Computed values

At the PET-MAD-S 1.6 (machine-learned potential) level, Ag5K3F8 [Amm2] (remark: doubtful: the cell and its end members may not have kept one structure) shows an enthalpy of mixing ΔH_mix from the P63/mmc end members AgF and KF of 43.08 meV/atom.